Pt7CuBi2Sb2 [I4/mmm] by DFT (r2SCAN) -> size of the Bi NMR quadrupolar coupling CQ 131 MHz, highest ν_NQR(Bi) 21.8 MHz, Sb-site Vzz -19.1 ×10²¹ V/m², Sb-site field-gradient asymmetry parameter 0.00, size of the Sb NMR quadrupolar coupling CQ 251 MHz, highest ν_NQR(Sb) 75.2 MHz